Simulation summary

SrCaSn (space group Pnma), (102) surface / r2SCAN / surface energy: 0.7 J/m2
ferroelectric perovskite cadmium titanate (space group #33), (111) surface / r2SCAN / surface energy: 1.2 J/m2
ZrNiGa (space group #189), (202̄1) surface, NM calculation / r2SCAN / surface energy: 2.0 J/m2
Cu2ZnSnTe2Se2 (space group C2), (001) surface / r2SCAN+rVV10 / surface energy: 0.5 J/m2
Pb₃Cu₆ZnFe₂S₁₂ (space group #82), (118) surface / r2SCAN / surface energy: 0.4 J/m2
Ti₁₀O₁₃ (space group #12), (010) surface / r2SCAN / surface energy: 1.0 J/m2
In₄Sb₃Se (space group #121), (111) surface / r2SCAN+rVV10 / surface energy: 0.4 J/m2
Mn₇F₁₆ (space group #148), (101̄1) surface / r2SCAN / surface energy: 0.5 J/m2
TbNiGa₄ (space group #63), (100) surface, NM calculation / r2SCAN / surface energy: 1.2 J/m2
Ag₃ZnIn (space group #2), (111̄) surface / r2SCAN / surface energy: 0.8 J/m2
Ni₂FeSbO₆ (space group #146), (101̄7) surface / r2SCAN (remark: may be polar) / surface energy: 1.4 J/m2
scandium digermanide (space group #63), (151) surface / r2SCAN / surface energy: 1.1 J/m2
ZrWMo (space group #74), (001) surface / r2SCAN / surface energy: 3.1 J/m2
Ti6CN2 (space group P42/mnm), (103) surface / r2SCAN / surface energy: 2.8 J/m2
Ca3SnSe4 (space group R-3m), (01-18) surface / r2SCAN+rVV10 / surface energy: 0.5 J/m2
TlBS2 (space group R-3m), (01-12) surface / r2SCAN+rVV10 / surface energy: 0.3 J/m2